DFT results

ZrAl3-type Pd₃In [I4/mmm] (-1% biaxial strain in the (001) plane) was studied in r²SCAN, where its strain energy per atom equals 1.258 meV/atom and its mean in-plane stress (negative in compression) equals -1.230 GPa.